substitutional Sn on Si site 4 (7 Ti and 3 Si neighbors) in the film of the amorphous Ti0.50Si0.50/Si contact (sample 3)
functional: HSE06 + spin-orbit coupling
segregation energy relative to the bulk: 1.15 eV
electron SBH shift: 0.02 eV

Mo Σ11(332) GB + C (interstitial, site 1)
functional: r²SCAN
ΔE_seg per defect: -2.21 eV
grain boundary energy: 0.42 J/m^2
excess free volume: 0.407 Å
specific resistance γ_R: 0.981 fΩ m²

insertion of Ga(CH3) into the H3C–SiH3 bond
functional: CCSD(T) (PySCF, basis: cc-pV(T+d)Z)
ΔE_rxn: -55.59 kJ/mol

C-doped Ru (31-40) GB (model 2, interstitial site 1)
functional: r²SCAN
ΔE_seg per defect: -1.12 eV
excess free volume: 0.452 Å

Si diffusion hop via O-Ir-O, with Ir on the Si⁴⁺ site, in SiO2/Si(110) interface model D (around site 29, ∠Si-O-Si = 158° and 144°)
functional: HSE06 (CP2K, on relaxed structures, basis: TZVP, mesh: 1, spin orbit: False)
net energy change on hopping: -1.01 eV

model B of the Si(001)–SiO2 interface at a strain of -3.0% with one silicon atom moving along the O–Si⁴⁺–O unit around site 1 (Si–O–Si = 123° and 150°)
functional: HSE06
formation energy referenced to the atom in crystalline Si: 4.51 eV
net energy change on hopping: -0.840 eV
diffusion barrier: 0.46 eV

B_Si defect coordinated to 4 Ti and 2 Si at site 3 in plane 1 of Si/a-Ti0.50Si0.50 junction sample 14
functional: r²SCAN
volume increase due to the dopant: -5.92 Å3
residual energy after dopant removal: 0.0011 eV
residual volume change after dopant removal (absolute value): 0.32 Å3

Ga for Si in plane 2 (site 6, with 2 Ti and 4 Si as neighbours) at a contact of amorphous Ti0.50Si0.50 on Si, wide sample 3
functional: r²SCAN
volume increase due to the dopant: 5.39 Å3
residual energy after dopant removal: 0.0015 eV
residual volume change after dopant removal (absolute value): 0.063 Å3

oxygen on Al(111), after 10 L of O2 at 450 K
functional: kinetic Monte Carlo on the mean of r²SCAN and BEEF-vdW
remark: a bulk oxide is more stable
O adatom coverage: 0.61 ML

intergranular boundary parallel to (11-23) in Ru
functional: LDA (CP2K, unrelaxed, basis: double-ζ polarised, mesh ang: 28, reach ang: 12, transmission mesh ang: 130)
specific resistance γ_R: 0.65 fΩ m²

O-doped Ru (20-21) GB (interstitial site 2)
functional: r²SCAN (VASP, on a learned potential's structure, cutoff ev: 450, mesh ang: 32, semicore: True)
ΔE_seg per defect: -1.01 eV

Σ11(113) GB in Ir with two O interstitials (sites 1 and 2)
functional: r²SCAN
ΔE_seg per defect: -1.97 eV
excess free volume: 1.50 Å

a Σ17(223) grain boundary in Cu with S for its roomy atom
functional: PET-MAD (a learned potential, grain ang: 18, relaxed ang: 12)
ΔE_seg per defect: 0.0700 eV
excess free volume: 0.775 Å

Sb_Si at the a-Pt0.50Si0.50/Si contact (plane 2, site 1, 4 Si neighbours, sample 4)
functional: r²SCAN (VASP, relaxed, cells: 2, spin orbit: False)
segregation energy relative to the bulk: -1.10 eV
electron SBH shift: -0.380 eV
volume increase due to the dopant: 8.61 Å3

Σ13(134) Ir grain boundary co-doped with B in interstitial position 3, F on the open Ir site and N on the tight Ir site
functional: r²SCAN (our DFT code, on a learned potential's structure, mesh ang: 24)
ΔE_seg per defect: -1.81 eV
grain boundary energy: -0.42 J/m^2

S for Ge in the film (site 2, with 2 Ni and 3 Ge as neighbours) at a contact of amorphous Ni0.50Ge0.50 on Ge, sample 3
functional: HSE06 + spin-orbit coupling
segregation energy relative to the bulk: -2.16 eV
electron SBH shift: -0.154 eV